- elementary step CH3CH2OH* → CH3CH2O* + H* on the Ru(0001) surface precovered by 3.1 Me-amd nm⁻², 1.59 nm² cell, Me-amd: N,N'-dimethylacetamidinate: r2SCAN+rVV10//rev-vdW-DF2 (remark: the same calculation in rev-vdW-DF2 missed its lab check on clean surfaces' barriers; it binds differently on the clean surface; the clean surface's cell may differ in width) ΔE_TS relative to the clean surface (gas-phase reference for both) 0.31 eV
- the reaction Mo((CH3)3CN)2(N(CH3)2)2* → Mo((CH3)3CN)2(CH3NCH2)(N(CH3)2)* + H* on Mo(110) precovered with 9.1 CO per nm², 1.75 nm² cell: optB88-vdW//rev-vdW-DF2 (remark: the same calculation in rev-vdW-DF2 missed its lab check on clean surfaces' barriers; it binds differently on the clean surface) ΔE_TS relative to the clean surface (gas-phase reference for both) 3.16 eV